rhombohedral Zr4P3S (R-3m) by r2SCAN (remark: metallic, and in good metals electrons carry most of the heat) => ratio of bulk modulus to shear modulus 1.74, longitudinal sound velocity 6.48 km s⁻¹, transverse wave speed cT 3.69 km s⁻¹, Debye-averaged speed of sound 4.11 km s⁻¹, Debye characteristic temperature 462 K, κL,min 1.1 W/(m·K)
orthorhombic Zr4PN2 (Cmcm) by r2SCAN => number of electrons outside the atoms per formula unit 0.06
Cr5Ge3 (I4/mcm) by r2SCAN => total magnetic moment per atom 0.0 μB/atom
orthorhombic Ti4Co3Zn (Pmmm) by r2SCAN => volume per atom 14 Å³ per atom
monoclinic Hf2Ir2BiSb (Pm) by r2SCAN => avg. Bader charge (Hf) 1.75 e, avg. Bader charge (Ir) -1.77 e, avg. Bader charge (Bi) -0.01 e, avg. Bader charge (Sb) 0.04 e
orthorhombic AuSb2P (Pmm2) by HSE06 => bandgap calculated with spin–orbit coupling (SOC) 0.00 eV
orthorhombic Cs2NaCrAs2 (Ibam) by r2SCAN+rVV10 => magnetization 0.19 T, electron spin polarisation at εF 100 %
monoclinic Ge(BF4)2 (C2) by HSE06 => theoretical band-gap energy 7.3 eV
rhombohedral RbLiPb2Br6 (R3) by r2SCAN shifted to the HSE06 gap+SOC => theoretical excess of the optical onset over the energy gap 0.05 eV, direct absorption edge (α = 10 μm⁻¹) 3.13 eV, direct absorption coefficient at 589 nm 0.00 per μm, η_max of an ideal 0.5 μm thick solar cell (direct transitions only) 10.9 %
cubic HfCo4Sn (F-43m) by r2SCAN => magnetization 0.85 T, electron spin polarisation at εF -97 %
tetragonal CaAg2As2 (I4/mmm) by r2SCAN => ratio of absorption cross-section to particle volume for a small sphere suspended in water at wavelengths of 400 to 700 nm 11 μm²/μm³, ratio of absorption cross-section to particle volume for a small sphere suspended in water at wavelengths of 700 to 1350 nm 11 μm²/μm³
cubic Ta2CrFe (Fm-3m) by r2SCAN => shortest Ta–Cr bond length 2.64 angstrom, shortest Ta–Fe bond length 2.64 angstrom
CaPtV2O8 (P-3m1) by r2SCAN => avg. Bader charge (Ca) 1.68 e, avg. Bader charge (Pt) 1.86 e, avg. Bader charge (V) 2.26 e, avg. Bader charge (O) -1.01 e
Ba6Si2Sb (Immm) by r2SCAN => number of electrons outside the atoms per formula unit 0.23
cubic MgIrPdGa (F-43m) by r2SCAN => bare conduction-electron plasma energy Ep 5.93 eV, lowest plasmon energy ħω_pl 18.30 eV, plasmonic figure of merit −ε′/ε″ at 633 nm 0.46, total solar absorptance of an opaque surface 37 %, light transmittance τv of a 10 nm layer 33 %, average interband ε₂ between 800 and 2500 nm 30
tetragonal ScHfTi2As2 (I4mm) by r2SCAN => volume per atom 18 Å³ per atom